Computed values

According to PET-MAD, a CuZr2Sb3(001) slab [P-4m2, tetragonal] has an E_ads(H2, molecular) (MLIP energies and geometries) of -0.24 eV. At the r2SCAN level, a NbTlO3(10-11) slab [R3m, rhombohedral] shows a surface energy of 0.50 J/m^2.